{"formula": "m-zirconium(IV) oxide", "case": "complex formed by a Sc-on-Zr substitution and H at an interstitial site, charge -1, spin 1/2, about C1 symmetry, nucleus: Zr with 7 O at 2.13 to 2.26 Å, with the most spin", "xc": "PBEsol on HSE06 geometries", "remark": "hardly checked against measurements for such a metal; this charge is never the stable one; much of the isotropic part may be the PAW potential's error; the isotropic part is numerically unsure by about 3 MHz; the orbital term is left out, and may be large; the isotropic part lacks core polarization", "⁹¹Zr isotropic hyperfine coupling constant [MHz]": 35.9}
{"formula": "ordered Hf0.5Zr0.5O2", "sg": "Pc", "case": "complex formed by a Mg-on-Hf substitution and a W-on-Hf substitution, polar orthorhombic phase, Hf and Zr in alternate (001) planes, charge +1, spin 1/2, about C1 symmetry, nucleus: Zr with 7 O at 2.02 to 2.28 Å, 2.28 Å from the atom with the most spin", "xc": "r2SCAN on HSE06 geometries", "remark": "the isotropic part is numerically unsure by about 3 MHz; the isotropic part lacks core polarization; in a test radical the isotropic part was over 25% off the all-electron value", "⁹¹Zr isotropic hyperfine coupling constant [MHz]": 9.89}